Calculated properties

## Al(C$_2$H$_5$)$_2$ adsorbed on the Al/Ru termination of RuAl(110)
rev-vdW-DF2 results
shortest bond from adsorbate Al to surface Ru: 2.45 Å
shortest bond from adsorbate Al to surface Al: 2.88 Å
shortest bond from adsorbate C to surface Ru: 2.35 Å
longest Al-C bond length within the adsorbate: 2.20 Å
longest C-C bond length within the adsorbate: 1.54 Å

## amorphous phase of In-Ga-Zn-O with 5:1:3 cation stoichiometry, In atom (bonded to 5 O; to 6 O without the defect; 3.87 Å from the defect) at an O vacancy (charge +2; the missing O was bonded to 2 In and 2 Zn; nearest metals In at 2.1 Å, Zn at 2.4 Å, In at 2.5 Å, Zn at 2.7 Å and Zn at 2.9 Å)
LAK on r²SCAN geometries results
remark: such values missed their lab check, which had only other elements; a learned potential made the glass; includes a lasting rearrangement of the glass
quadrupole coupling C_Q of ¹¹⁵In: 192 MHz

## SiO$_2$ film on the Si(001) substrate, Si atom (bonded to 1 H at 1.45 Å, 1 O at 1.66 Å and 2 Si at 2.34 to 2.36 Å; bonded to the added H; 0.7 Å into the Si from the interface) at a regular Si-Si bond with added 2 H (charge 0; 1.2 Å into the amorphous SiO2 from the interface) in a stack
r²SCAN ΔSCF on HSE06 geometries results
remark: atoms' shifts narrowly missed their lab check; one small model of the interface; the frozen core made Si's shifts 12% too large in test molecules
core-level Si 2p binding-energy shift (relative to the mean line inside the Si without the defect): 0.97 eV

## wurtzite AlN, Sc$_\text{Al}$–V$_\text{Al}$, charge -2, spin 1/2, about C1 symmetry, nucleus: Sc with 5 N at 1.93 to 2.72 Å, part of the defect, 4.36 Å from the atom with the most spin
HSE06 results
remark: not checked against measurements
quadrupole coupling eQVzz/h of ⁴⁵Sc: -31.9 MHz
field-gradient asymmetry η: 0.86

## HfO$_2$ (#29), Mg$_\text{Hf}$–H$_\text{i}$, charge 0, spin 1/2, about C1 symmetry, nucleus: O with 1 Mg at 2.10 Å and 2 Hf at 2.24 to 2.27 Å, with the most spin
DD-PBE0 on HSE06 geometries results
remark: this charge is never the stable one; the electron may be partly the host's own
isotropic ¹⁷O hyperfine coupling a: -44.4 MHz
axial ¹⁷O hyperfine coupling b (A∥ = a + 2b): -124 MHz
quadrupole coupling eQVzz/h of ¹⁷O: -14.1 MHz
net spin on the atom (in its Voronoi cell): 0.831 electrons

## wurtzite GaN with 33.3% Gd on the cation sublattice, (0001) film, +1% epitaxial strain, one Ga$_{32}$Gd$_{16}$N$_{48}$ SQS supercell
r²SCAN+rVV10 results
mean in-plane stress (positive if tensile): 2.3 GPa

## zero-bias junction of w-Al$_{0.67}$Sc$_{0.33}$N(0001) with Ti-terminated TiN(111) on both sides, 8 cation monolayers, minority cation in zigzag chains, rock-salt TiN adapted to the film's in-plane lattice, sharp single-domain model, top contact with its interfacial metal plane replaced by W, polarization pointing from the bottom interface toward the top
TASK on r²SCAN+rVV10 geometries results
remark: not checked against measurements; the electrode is strained by up to 5.6%; an electrode reconstructed
shift of the top interface's electron barrier from the unmodified interface's: -0.30 eV

## zircon-type HfSiO$_4$, La$_\text{Hf}$–P$_\text{Si}$, charge -1, spin 1/2, about C1 symmetry, nucleus: O with 1 P at 1.67 Å and 2 Hf at 2.07 to 2.21 Å, 1.67 Å from the atom with the most spin
HSE06 results
remark: this charge is never the stable one
net p spin on the atom (in its PAW sphere): 0.120 electrons

## amorphous ternary oxide containing indium and zinc in a mole ratio of 2 to 1, O atom (bonded to 3 In and 1 Zn; 3.50 Å from the defect) at interstitial H (charge -1; as H on metal; nearest metals Zn at 1.6 Å, Zn at 2.2 Å, Zn at 2.7 Å, In at 2.8 Å and Zn at 3.0 Å)
r2SCAN results
remark: such values missed their lab check; a learned potential made the glass; usually not the lowest form at this charge; includes a lasting rearrangement of the glass; the sign means little, as η is near 1
quadrupole coupling C_Q of ¹⁷O: 2.52 MHz
field-gradient asymmetry η: 1

## PtCoO$_2$ delafossite
TASK results
remark: not checked against measurements
ballistic conductance per area (across the (0001) plane): 0.00733 ×10¹⁵ S/m²
ballistic conductance per area (across the (10-10) plane): 0.406 ×10¹⁵ S/m²
ballistic conductance per area (across the (11-20) plane): 0.443 ×10¹⁵ S/m²
ballistic conductance per area (across the (10-11) plane): 0.403 ×10¹⁵ S/m²
ballistic conductance per area (mean over all planes): 0.335 ×10¹⁵ S/m²

## Cl_i near the a-Al$_2$O$_3$/a-InGaZnO$_4$ interface, 0.9 Å into the amorphous InGaZnO4 from interface 1, bonded to 1 Ga + 1 Zn at charge +1, bonded to 1 Ga + 1 Zn at charge -1, Fermi level at the VBM of amorphous InGaZnO4, against Cl2 molecules
HISS results
remark: one site in one model; includes a wider rearrangement of the stack; the defect moves or rebonds away from this site; not checked against measurements
formation energy (charge +1): -1.25 eV
formation energy (charge 0): 0.88 eV

## reaction Al(CH$_3$)$_2$Cl* → Al(CH$_3$)Cl* + CH$_3$* on the Al termination of θ-CuAl$_2$(001) precovered by hfac at 2.2 per nm², 1.83 nm² cell, hfac: hexafluoroacetylacetonate
RPBE//rev-vdW-DF2 results
remark: the layer has a lower arrangement that the search missed; counts from the reactant's rearranged layer; the top may be too high, as its layer is in a higher form than the reactant's; the search may have missed a lower arrangement of the layer; it binds differently on the clean surface; the clean surface's cell may differ in width
energy of the transition state less that on the clean surface, both relative to the gas: 1.68 eV

## the aqueous cleavage of the Si-H bond of Si(OH)-H on an edge of a ten-atom cage cut from silicon and capped with H, as on a (100) face (a cluster model of silicon) by water (helped by NH3), 3 further explicit waters, etchant at 1 mol/L, associative path
PBE0-D3(BJ)/SMD//B3LYP-D4 results
remark: this method missed its lab check; the change with temperature is unreliable; rough, as its top isn't a saddle
log10 of the Eyring rate per bond in s⁻¹ (80 °C, 1 mol/L of etchant): 0.6

## product complex of the gas-phase ligand exchange Rh(hfac)(CO)2 + Al(CH3)2Cl → RhCl(CO)2 + Al(hfac)(CH3)2, singlet; hfac: hexafluoroacetylacetonate
ωB97X-D3(BJ) results
Rh-O distance (bond that the reaction breaks): 3.23 Å
Rh-O Mayer bond order (bond that the reaction breaks): 0.00
Al-Cl distance (bond that the reaction breaks): 2.39 Å
Al-Cl Mayer bond order (bond that the reaction breaks): 0.50
Rh-Cl distance (bond that the reaction forms): 2.36 Å
Rh-Cl Mayer bond order (bond that the reaction forms): 0.63

## adsorbate-free CoSi$_2$(111) cut to expose an intact Si-Co-Si sandwich layer, C atom (in a molecule with no bond to the surface; bonded to 2 H, C and Ga; one of 3 alike) of intact adsorbed GaEt3, at a coverage of 0.91/nm²
RPBE ΔSCF on r²SCAN+rVV10 geometries results
remark: not checked against measurements; at best metastable, as a reacted form is lower; a charge-transfer final state, so the main line may lie higher
core-level C 1s binding-energy shift (relative to C bonded to 2 H, C and Ga in gaseous GaEt3, after adding the adsorbate-free surface's work function): -2.05 eV

## AlI$_3$* → AlI$_2$* + I* on Cl-precovered Al/Ni-terminated NiAl(110) (7.5 Cl/nm²), lateral cell area: 0.94 nm²
RPBE//rev-vdW-DF2 results
remark: the saddle has no imaginary mode on a rigid slab; any barrier to entering the layer is left out
energy of the transition state relative to the gas-phase reactant: 0.58 eV

## pristine (001) facet of anatase TiO$_2$, etch step SF4(g) → F (on 1 Ti) + SF3 (on 1 O), with the surface's Ti-O parted (SF4 breaking its S-F bond), A = 1.28 nm² per surface cell
rev-vdW-DF2//r²SCAN+rVV10 results
remark: not checked against measurements; the surface is metastable, as it has a lower form
reaction energy (from the separated reactants to the product): -2.16 eV

## fragmentation of adsorbed CH$_3$C(CH$_3$)NCHCH into CH$_3$C(CH$_3$)N and C$_2$H$_2$ adspecies on Al-terminated Ni$_2$Al$_3$(10-11)
RPBE//rev-vdW-DF2 results
remark: not checked against measurements
reaction energy (each species adsorbed separately): -0.82 eV

## bare α-Al2O3(1-102), C atom (bonded to 2 H, C and S) of intact adsorbed EtSH, coverage 0.82 per nm²
r²SCAN on r²SCAN+rVV10 geometries results
remark: at best metastable, as a reacted form is lower
Bader charge of C (ground state): -0.09 e
Bader charge of C (with the core hole, counting its charge): -1.08 e
adsorbate's gain of Bader electrons with the core hole (which overstates the charge transfer): 0.16

## an O vacancy near the interface of Al2O3 on As-terminated GaAs(001), 5.9 Å into the amorphous Al2O3 from interface 1, the upper As-terminated (001) face of GaAs against Al2O3, total charge +1, reaction: H in the O vacancy → the vacancy + H on a nearby anion
HSE06 results
remark: one path at one site in one model; may include a change elsewhere in the stack; the products have a lower arrangement; not checked against measurements
reverse barrier: 0.94 eV
reaction energy (final less initial state): 1.70 eV

## gaseous SiHBrI, name: bromoiodosilyl radical
binary-encounter-Bethe (BEB) theory on G0W0 levels//ωB97X-D3(BJ) results
remark: this method missed its lab check
peak total electron-impact ionization cross section: 13.7 Å²

## monoclinic Ga$_2$O$_3$, Li$_\text{Ga}$–H$_\text{i}$, charge +1, spin 1, on the Ga site with 4 O at a mean 1.84 Å, about Cs symmetry, nucleus: Ga with 6 O at 1.93 to 2.07 Å, 2.0 Å from the atom with the most spin, mean of 2 alike
PBEsol on HSE06 geometries results
remark: the isotropic part lacks core polarization
isotropic ⁶⁹Ga hyperfine coupling a: -29.4 MHz
axial ⁶⁹Ga hyperfine coupling b (A∥ = a + 2b): -0.25 MHz

## aqueous [Fe(C9H6NO)(H2O)4]²⁺, octahedral, sextet, ligand bound by 1 phenolic O and 1 ring N; ligand, in any protonation state: 8-hydroxyquinolinate
B3LYP-D4/C-PCM with no outer waters results
remark: a ligand is largely a radical, so the oxidation state is only formal
highest harmonic wavenumber: 3825 cm-1

## the second transition state in the aqueous oxidation of the Ge-Si bond of GeH2(OH)-SiH3 (a cluster model of SiGe) by peracetic acid with HF, 3 further explicit waters, etchant at 1 mol/L, its parts already together, multistep oxidation; at this point: Ge-O forms, Ge-Si breaks, O-O breaks and 3 H transfers
B3LYP-D4/C-PCM results
Ge-Si distance (bond to the leaving group): 2.483 Å
magnitude of the imaginary frequency: 485 cm-1
Ge-O distance (forming bond): 2.659 Å
angle between the forming bond and the bond to the leaving group: 41 degrees